First-principles data

Compound  System  Method  Remark  XPS chemical shift of Zr 3d5/2 from the substrate component [eV]  Zr 3d5/2 XPS shift due to initial-state effects, measured from the substrate's own peak [eV]  Core-hole screening contribution to the Zr 3d5/2 BE shift relative to the substrate signal [eV]
pristine monoclinic ZrO2(-111)  surface Zr atom (bonded to 6 O, and to Cl of the adsorbate; 1.3 Å below the adsorbate-free surface's top heavy atom) beside the adsorbed product of the step MoO2Cl2 → MoO2Cl* + Cl*, adsorbate coverage of 0.75 per nm²  r2SCAN ΔSCF on r2SCAN+rVV10 geometries  its lab check passed, but had no case like this; the product may have lower forms; less sure for a transition metal in a compound  0.05  0.03  0.02